| Crystal | Symmetry | Functional | Spin polarization near the Fermi level [%] | Highest spin magnetic moment among all atomic sites [μB] |
|---|---|---|---|---|
| Hf2VS4Te2 | C2/m | LDA | 72.32 | 1.340 |